Simulation summary

triclinic Ag₂ZnCl₆ (#1) | r2SCAN+rVV10 | average volume per atom 23 Å3/atom
Rb2NaBiCl6 (R-3) | r2SCAN+rVV10 | average volume per atom 30 Å3/atom
rhombohedral Mg₃ONBr (#160) | r2SCAN+rVV10 | average volume per atom 14 Å3/atom
rhombohedral InSbCl₆ (#146) | r2SCAN+rVV10 | average volume per atom 28 Å3/atom